Computed values

r2SCAN run on Y2Zr3Zn2 (space group R3m) finished: Y 4d partial density of states at the Fermi level per eV per Y atom = 0.38, Zr 4d partial density of states at the Fermi level per eV per Zr atom = 0.35, Zn 3d partial density of states at the Fermi level per eV per Zn atom = 0.007
r2SCAN run on CoIr2 (space group Cmcm) finished: average atomic basin volume of cobalt from Bader analysis = 9.6 Å3, average atomic basin volume of iridium from Bader analysis = 15.1 Å3
r2SCAN run on D019 Mg0.25Cd0.75 finished: 4d orbital population per Cd atom (occupied states) = 10, barycentre of the filled part of the Cd 4d band referenced to the Fermi energy = -9.56 eV
r2SCAN run on LiCdZn2F8 (space group C2/m) finished: dNN(Zn–F) = 1.92 Å, dNN(Li–F) = 2.03 Å, dNN(Cd–F) = 2.17 Å